Simulation summary

Q: What does DD-PBE0 on HSE06 geometries give for the Va(Mg)-Va(O) associate in MgO in No. 225 (charge +1, spin 1/2, about C4v symmetry, nucleus: Mg with 6 O at 2.06 to 2.15 Å, 2.15 Å from the atom with the most spin, mean of 4 alike) (remark: the isotropic part lacks core polarization)?
A: The ²⁵Mg isotropic hyperfine coupling constant is 2.00 MHz and the ²⁵Mg axial hyperfine parameter b (A∥ = a + 2b) is -0.26 MHz.

Task: estimate the r2SCAN on HSE06 geometries result for a Mg(Si) center in 4H-SiC in No. 186 (4H polytype, charge 0, spin 1, on the quasi-cubic site of Si, about Cs symmetry, nucleus: Mg with 4 C at 2.06 to 2.15 Å, part of the defect, 2.15 Å from the atom with the most spin) (remark: the isotropic part lacks core polarization).
Answer: ²⁵Mg isotropic hyperfine coupling constant 5.10 MHz and ²⁵Mg axial hyperfine parameter b (A∥ = a + 2b) 1.55 MHz